Simulation summary

* bilayer of boron phosphide on MoSSe (S-Mo-Se from the bottom) in AbA Bc stacking, stacking sequence read from the bottom up, capital letters denote anions, lattice-matched by strain: rev-vdW-DF2 (remark: not checked against measurements; sensitive to the choice of valence shells) interlayer spacing d (between the facing atomic planes) 3.348 angstrom
* a parallel bilayer of CdI2-type ZnBr2 on GaSe in AbbA BcA stacking, sites lettered from the bottom, anions in capitals, strained to a common lattice: rev-vdW-DF2 (remark: not checked against measurements; sensitive to the choice of valence shells) interlayer spacing d (between the facing atomic planes) 3.252 angstrom